Computed values

Compound; System; Method; Remark; ΔE_overall per atom removed [eV]
(100) crystal plane of beta-phase ZrF₄, as a surface; reaction Zr* + 4 F* + 4 Al(CH3)3(g) → Zr vacancy + Zr(CH3)4(g) + 4 AlF(CH3)2(g) at a top Zr atom (originally bonded to 6 F), surface unit cell of 1.54 nm²; RPBE//r2SCAN+rVV10; r2SCAN+rVV10 missed its lab check on which materials etch; 2.18
NiF₂(110) slab; reaction Ni* + 2 F* + 2 SiCl4(g) → Ni vacancy + NiCl2(g) + 2 SiFCl3(g) at a top Ni atom (originally bonded to 5 F), surface unit cell of 1.20 nm²; ωB97M-V//r2SCAN+rVV10; r2SCAN+rVV10 missed its lab check on which materials etch; 3.49